Simulation summary

scalar-relativistic LDA predicts that a pair of neutral Be and F atoms in vacuum (lowest electronic state found, relative to the separate atoms) (remark: not checked against measurements) has a pair potential V(r) at r = 0.25 Å of 566.1 eV, a pair potential V(r) at r = 0.3 Å of 379.3 eV, a pair potential V(r) at r = 0.35 Å of 268.2 eV, a pair potential V(r) at r = 0.4 Å of 199.1 eV, a pair potential V(r) at r = 0.45 Å of 153.8 eV and a pair potential V(r) at r = 0.5 Å of 118.9 eV.

scalar-relativistic r2SCAN predicts that an isolated pair of neutral Ge and Y atoms (lowest electronic state found, relative to the separate atoms) (remark: not checked against measurements) has a pair potential V(r) at r = 2.2 Å of -1.487 eV.

scalar-relativistic Hartree-Fock gives an isolated pair of neutral C and P atoms (lowest electronic state found, relative to the separate atoms) (remark: not checked against measurements) a pair potential V(r) at r = 0.7 Å of 99.21 eV, a pair potential V(r) at r = 0.8 Å of 64.56 eV, a pair potential V(r) at r = 0.9 Å of 39.04 eV, a pair potential V(r) at r = 1 Å of 21.62 eV, a pair potential V(r) at r = 1.1 Å of 10.50 eV and a pair potential V(r) at r = 1.2 Å of 3.811 eV.

scalar-relativistic PBE0 gives a pair of neutral Mn and As atoms in vacuum (lowest electronic state found, relative to the separate atoms) (remark: not checked against measurements) a pair potential V(r) at r = 0.25 Å of 8697.3 eV, a pair potential V(r) at r = 0.3 Å of 5666.2 eV, a pair potential V(r) at r = 0.35 Å of 3907.8 eV, a pair potential V(r) at r = 0.4 Å of 2652.4 eV, a pair potential V(r) at r = 0.45 Å of 1837.0 eV and a pair potential V(r) at r = 0.5 Å of 1311.9 eV.

scalar-relativistic PBE0 predicts that a pair of neutral Na and Tc atoms in vacuum (lowest electronic state found, relative to the separate atoms) (remark: not checked against measurements) has a pair potential V(r) at r = 1.8 Å of 3.376 eV, a pair potential V(r) at r = 2 Å of 1.256 eV, a pair potential V(r) at r = 2.2 Å of 0.114 eV and a pair potential V(r) at r = 2.4 Å of -0.498 eV.

scalar-relativistic MP2 gives a pair of neutral Cr and Tc atoms in vacuum (lowest electronic state found, relative to the separate atoms) (remark: not checked against measurements) a pair potential V(r) at r = 0.3 Å of 6933.1 eV, a pair potential V(r) at r = 0.35 Å of 4625.6 eV, a pair potential V(r) at r = 0.4 Å of 3222.8 eV, a pair potential V(r) at r = 0.45 Å of 2313.0 eV, a pair potential V(r) at r = 0.5 Å of 1694.8 eV and a pair potential V(r) at r = 0.6 Å of 957.9 eV.

scalar-relativistic CCSD(T) predicts that a pair of neutral Al and La atoms in vacuum (lowest electronic state found, relative to the separate atoms) (remark: not checked against measurements) has a pair potential V(r) at r = 1.3 Å of 48.38 eV, a pair potential V(r) at r = 1.4 Å of 32.92 eV, a pair potential V(r) at r = 1.5 Å of 22.15 eV, a pair potential V(r) at r = 1.6 Å of 14.76 eV, a pair potential V(r) at r = 1.8 Å of 6.238 eV and a pair potential V(r) at r = 2 Å of 2.161 eV.

scalar-relativistic r2SCAN gives a pair of neutral H and Sr atoms in vacuum (lowest electronic state found, relative to the separate atoms) (remark: not checked against measurements) a pair potential V(r) at r = 1.2 Å of 4.669 eV, a pair potential V(r) at r = 1.3 Å of 2.631 eV, a pair potential V(r) at r = 1.4 Å of 1.135 eV, a pair potential V(r) at r = 1.5 Å of 0.043 eV and a pair potential V(r) at r = 1.6 Å of -0.745 eV.

scalar-relativistic CCSD(T) gives an isolated pair of neutral C and Al atoms (lowest electronic state found, relative to the separate atoms) (remark: not checked against measurements) a pair potential V(r) at r = 0.7 Å of 81.87 eV, a pair potential V(r) at r = 0.8 Å of 53.12 eV, a pair potential V(r) at r = 0.9 Å of 35.49 eV, a pair potential V(r) at r = 1 Å of 23.55 eV, a pair potential V(r) at r = 1.1 Å of 15.08 eV and a pair potential V(r) at r = 1.2 Å of 9.179 eV.

scalar-relativistic MP2 predicts that a pair of neutral Li and Be atoms in vacuum (lowest electronic state found, relative to the separate atoms) (remark: not checked against measurements) has a pair potential V(r) at r = 2 Å of 0.315 eV and a pair potential V(r) at r = 2.2 Å of -0.051 eV.

scalar-relativistic MP2 predicts that a pair of neutral I and Hf atoms in vacuum (lowest electronic state found, relative to the separate atoms) (remark: not checked against measurements; lacks spin-orbit coupling, which matters here) has a pair potential V(r) at r = 1.1 Å of 194.2 eV, a pair potential V(r) at r = 1.2 Å of 129.0 eV, a pair potential V(r) at r = 1.3 Å of 86.71 eV, a pair potential V(r) at r = 1.4 Å of 58.71 eV, a pair potential V(r) at r = 1.5 Å of 39.38 eV and a pair potential V(r) at r = 1.6 Å of 25.80 eV.

scalar-relativistic MP2 gives a pair of neutral Ti and Co atoms in vacuum (lowest electronic state found, relative to the separate atoms) (remark: not checked against measurements; far from CCSD(T), as second order isn't enough) a pair potential V(r) at r = 1.1 Å of 23.55 eV and a pair potential V(r) at r = 1.4 Å of -5.265 eV.

scalar-relativistic LDA predicts that a pair of neutral Ca and Os atoms in vacuum (lowest electronic state found, relative to the separate atoms) (remark: not checked against measurements; lacks spin-orbit coupling, which matters here) has a pair potential V(r) at r = 1.6 Å of 2.974 eV, a pair potential V(r) at r = 1.8 Å of -1.157 eV, a pair potential V(r) at r = 2 Å of -2.495 eV and a pair potential V(r) at r = 2.2 Å of -3.184 eV.

scalar-relativistic LDA predicts that a pair of neutral Cr and Ga atoms in vacuum (lowest electronic state found, relative to the separate atoms) (remark: not checked against measurements) has a pair potential V(r) at r = 0.25 Å of 7975.4 eV, a pair potential V(r) at r = 0.3 Å of 5166.1 eV, a pair potential V(r) at r = 0.35 Å of 3539.3 eV, a pair potential V(r) at r = 0.4 Å of 2492.9 eV, a pair potential V(r) at r = 0.45 Å of 1720.3 eV and a pair potential V(r) at r = 0.5 Å of 1211.5 eV.

scalar-relativistic ωB97M-V gives a pair of neutral Rb and Tl atoms in vacuum (lowest electronic state found, relative to the separate atoms) (remark: not checked against measurements; lacks spin-orbit coupling, which matters here) a pair potential V(r) at r = 3 Å of -0.097 eV.

scalar-relativistic LDA gives a pair of neutral Sn and Ta atoms in vacuum (lowest electronic state found, relative to the separate atoms) (remark: not checked against measurements) a pair potential V(r) at r = 0.9 Å of 433.0 eV and a pair potential V(r) at r = 1 Å of 272.9 eV.

scalar-relativistic CCSD(T) gives a pair of neutral Li and Tc atoms in vacuum (lowest electronic state found, relative to the separate atoms) (remark: not checked against measurements) a pair potential V(r) at r = 0.8 Å of 63.74 eV, a pair potential V(r) at r = 0.9 Å of 39.70 eV, a pair potential V(r) at r = 1 Å of 24.71 eV, a pair potential V(r) at r = 1.1 Å of 15.49 eV, a pair potential V(r) at r = 1.2 Å of 9.923 eV and a pair potential V(r) at r = 1.3 Å of 6.601 eV.

scalar-relativistic PBE0 predicts that a pair of neutral Fe and Ru atoms in vacuum (lowest electronic state found, relative to the separate atoms) (remark: not checked against measurements) has a pair potential V(r) at r = 2 Å of -1.356 eV.

scalar-relativistic MP2 gives a pair of neutral Ca and La atoms in vacuum (lowest electronic state found, relative to the separate atoms) (remark: not checked against measurements) a pair potential V(r) at r = 1.5 Å of 29.34 eV, a pair potential V(r) at r = 1.6 Å of 20.90 eV, a pair potential V(r) at r = 1.8 Å of 10.65 eV, a pair potential V(r) at r = 2 Å of 5.425 eV and a pair potential V(r) at r = 2.6 Å of 1.171 eV.

scalar-relativistic r2SCAN gives a pair of neutral Ar and Kr atoms in vacuum (lowest electronic state found, relative to the separate atoms) (remark: this method missed its lab check on noble gases' repulsion below 80 eV) a pair potential V(r) at r = 1.1 Å of 93.66 eV, a pair potential V(r) at r = 1.2 Å of 65.72 eV, a pair potential V(r) at r = 1.3 Å of 47.69 eV, a pair potential V(r) at r = 1.4 Å of 35.72 eV, a pair potential V(r) at r = 1.5 Å of 27.21 eV and a pair potential V(r) at r = 1.6 Å of 20.42 eV.

scalar-relativistic r2SCAN gives the Pt–Pt pair (neutral atoms, isolated) (lowest electronic state found, relative to the separate atoms) (remark: not checked against measurements; lacks spin-orbit coupling, which matters here) a pair potential V(r) at r = 1.2 Å of 126.6 eV, a pair potential V(r) at r = 1.3 Å of 79.65 eV, a pair potential V(r) at r = 1.4 Å of 48.55 eV, a pair potential V(r) at r = 1.5 Å of 28.78 eV, a pair potential V(r) at r = 1.6 Å of 16.14 eV and a pair potential V(r) at r = 1.8 Å of 2.987 eV.

scalar-relativistic PBE0 gives a pair of neutral Br and Ag atoms in vacuum (lowest electronic state found, relative to the separate atoms) (remark: not checked against measurements) a pair potential V(r) at r = 0.3 Å of 9959.4 eV, a pair potential V(r) at r = 0.35 Å of 6714.3 eV, a pair potential V(r) at r = 0.4 Å of 4758.3 eV, a pair potential V(r) at r = 0.45 Å of 3366.1 eV, a pair potential V(r) at r = 0.5 Å of 2405.0 eV and a pair potential V(r) at r = 0.6 Å of 1333.4 eV.

scalar-relativistic Hartree-Fock predicts that an isolated pair of neutral Li and Re atoms (lowest electronic state found, relative to the separate atoms) (remark: not checked against measurements) has a pair potential V(r) at r = 0.125 Å of 9390.0 eV, a pair potential V(r) at r = 0.15 Å of 6688.3 eV, a pair potential V(r) at r = 0.2 Å of 3692.2 eV, a pair potential V(r) at r = 0.25 Å of 2241.7 eV, a pair potential V(r) at r = 0.3 Å of 1465.9 eV and a pair potential V(r) at r = 0.35 Å of 1004.8 eV.

scalar-relativistic PBE0 gives an isolated pair of neutral Co and Lu atoms (lowest electronic state found, relative to the separate atoms) (remark: not checked against measurements) a pair potential V(r) at r = 1.3 Å of 23.10 eV, a pair potential V(r) at r = 1.4 Å of 12.42 eV, a pair potential V(r) at r = 1.5 Å of 6.191 eV, a pair potential V(r) at r = 1.6 Å of 2.663 eV, a pair potential V(r) at r = 1.8 Å of -0.198 eV and a pair potential V(r) at r = 2 Å of -1.120 eV.